crystal; symmetry; method; result
AlSc5; #65; DFT-r2SCAN; "density 3.03 g/cm³; energy above competing phases 56 meV/atom; cohesive energy 4.10 eV/atom; states at Fermi level 0.54 per eV per atom"
Nb5Se2; #139; r²SCAN+D4; volume 19.0 Å³/atom